Calculated properties

* ruarsite (RuAsS), (001) surface plane, top layer As, then S, from the bulk band edges: HSE ionisation energy 5.8 eV
* (100)-oriented half-Heusler YNiSb surface, top layer Ni, then YSb, from the bulk band edges: HSE ionisation energy 3.8 eV
* (001)-oriented B2 Mg1 O16 S4 surface in C2/c, top layer O, then SO, from the bulk band edges: r²SCAN ionisation energy 9.7 eV
* (010)-oriented Mo1 O4 Ta1 surface in Cmmm, top layer O, then TaMoO2, from the bulk band edges: HSE ionisation energy 5.4 eV
* (100)-oriented Ga2 Ge2 O7 surface in P21/c, top layer O, then Ga, from the bulk band edges: HSE ionisation energy 9.9 eV
* (10-10)-oriented ordered Mg0.5Zn0.5S surface in P3m1, top layer MgS, then ZnS, from the bulk band edges: r²SCAN ionisation energy 6.0 eV
* (101)-oriented CoPO3F·3H2O surface in P-1, top layer O, then FH, from the bulk band edges: HSE ionisation energy 6.7 eV
* (100)-oriented Mn3 O10 Sr4 surface in Cmce, top layer a half-occupied layer of O, then 2 O and Sr4Mn3O4, from the bulk band edges: HSE ionisation energy 7.1 eV
* (001)-oriented Ag1 In1 Se4 Si1 surface in I-4, top layer a half-occupied layer of In, then 2 Se, from the bulk band edges: r2SCAN+rVV10 ionisation energy 6.3 eV
* Sn2Se3 in Pnma, (001) surface, ending in Se over Sn, from the bulk band edges: HSE ionisation energy 5.3 eV
* (010)-oriented Al2 In1 P3 surface in Cc, top layer InAlP, then P, from the bulk band edges: r²SCAN ionisation energy 5.7 eV
* (001)-oriented Ag2 Al2 Se1 Te3 surface in C2, top layer Ag, then Te, from the bulk band edges: r2SCAN+rVV10 ionisation energy 5.4 eV
* (21-30)-oriented Ba1 O4 Sn3 surface in P-62c, top layer Sn, then Sn, 2 O (out of Sn2O2), BaO (out of BaSnO), BaO, Sn, Sn, SnO2 (out of Sn2O2) and 2 O, from the bulk band edges: HSE ionisation energy 5.1 eV
* (001)-oriented Al2 P4 Sr3 surface in C2/c, top layer a half-occupied layer of Sr, then AlP, from the bulk band edges: HSE ionisation energy 3.9 eV
* (110)-oriented rock-salt CsF surface in Fm-3m, top layer CsF, then CsF, from the bulk band edges: HSE ionisation energy 6.8 eV
* (010)-oriented C1 Ca1 N2 surface in Pnma, top layer C1 Ca1 N2, then C1 Ca1 N2, from the bulk band edges: HSE ionisation energy 5.5 eV
* (11-1)-oriented Lu1 O3 Y1 surface in C2, top layer O, then YO, O and 2 Y, from the bulk band edges: HSE ionisation energy 5.9 eV
* (001)-oriented Ge1 O5 Sc2 surface in C2/c, top layer a half-occupied layer of Sc, then O, O, 2 O, Sc, GeO, GeO, Sc, 2 O, O, O and 2 Sc, from the bulk band edges: HSE ionisation energy 6.8 eV
* Dy2Co(SO4)2(TeO3)2 in P-1, (010) surface, ending in O over O and OTe, from the bulk band edges: r2SCAN+U (remark: 4f levels left out) ionisation energy 7.0 eV
* (0001)-oriented Sc1 Se3 Si1 surface in R-3, top layer 3 Se, then Si, from the bulk band edges: r2SCAN+rVV10 ionisation energy 6.4 eV
* Cs2Al2O(PO4)2 in P-1, (1-11) surface, ending in O over O and AlO, from the bulk band edges: HSE ionisation energy 8.4 eV
* SrCoGe2O6 in C2/c, (010) surface, ending in 2 O over Sr, from the bulk band edges: HSE ionisation energy 6.8 eV
* MgCr2Se4 in Fd-3m, (100) surface, ending in half a plane of Mg over 2 Se, from the bulk band edges: HSE ionisation energy 6.0 eV
* matteuccite (NaHSO4·H2O), (010) surface plane, top layer HO, then H, from the bulk band edges: r²SCAN ionisation energy 7.8 eV
* 2H-AgFeO2 in P63/mmc, (10-11) surface, ending in half a plane of Fe over O, from the bulk band edges: r2SCAN+U ionisation energy 4.8 eV
* (10-1)-oriented double perovskite Sr2TmSbO6 surface, top layer O, then O and O, from the bulk band edges: r²SCAN (remark: 4f levels left out) ionisation energy 6.5 eV
* (021)-oriented F5 Mn1 surface in P21, top layer F, then a half-occupied layer of F, F, F (out of MnF), a half-occupied layer of F, Mn, a half-occupied layer of F, F, MnF3 (out of MnF4) and F, from the bulk band edges: r2SCAN+rVV10 (remark: The electron affinity lies outside the usual range, so it may be wrong) ionisation energy 9.6 eV
* (110)-oriented ordered In0.75Ga0.25Sb surface in P-43m, top layer Sb, then 2 In, from the bulk band edges: HSE ionisation energy 4.8 eV
* Bi4SeS5 in C2/m, (11-2) surface, ending in Bi2S2 over SeS, from the bulk band edges: HSE ionisation energy 5.4 eV
* (10-1)-oriented Ca3 Ge2 P4 surface in P21/c, top layer Ge, then GeP, from the bulk band edges: r²SCAN ionisation energy 4.2 eV
* (100)-oriented O8 Sn1 Sr6 surface in Fm-3m, top layer O, then Sr4O2, from the bulk band edges: HSE ionisation energy 4.8 eV
* SnP4O11 in Cmce, (110) surface, ending in O (out of PO2) over PO (out of PO2) and PO2, from the bulk band edges: r²SCAN ionisation energy 7.9 eV